DFT results

rev-vdW-DF2 run on reaction Ti(CH3C(CH2)CH3)(N(CH3)2)2Cl* → Ti(N(CH3)2)2Cl* + CH3C(CH2)CH3* on Al-terminated Al3Ti(110) finished: d(Ti–C) at the transition state for the bond being cleaved = 4.08 Å, ν_imag of the transition state (magnitude, slab frozen) = 67 cm⁻¹, net Bader charge on the adsorbate in the activated complex = -2.17 e, zero-point energy correction to the forward activation energy = -0.05 eV
rev-vdW-DF2 run on the reaction Ti(cyclo[CCHCHCHCHCH])* → Ti* + cyclo[CCHCHCHCHCH]* on Si-terminated C49-TiSi2(021) (axes a < c < b) finished: d(Ti–C) at the transition state for the bond being cleaved = 2.40 Å, ν_imag of the transition state (magnitude, slab frozen) = 76 cm⁻¹, net Bader charge on the adsorbate in the activated complex = 0.05 e, zero-point energy correction to the forward activation energy = -0.05 eV
rev-vdW-DF2 run on reaction Ti(CH3)(Cp)* → Ti(Cp)* + CH3* on N/Ti-terminated TiN(100) (remark: the saddle has no imaginary mode on a rigid slab) finished: d(Ti–C) at the transition state for the bond being cleaved = 3.27 Å, net Bader charge on the adsorbate in the activated complex = 0.11 e, zero-point energy correction to the forward activation energy = -0.01 eV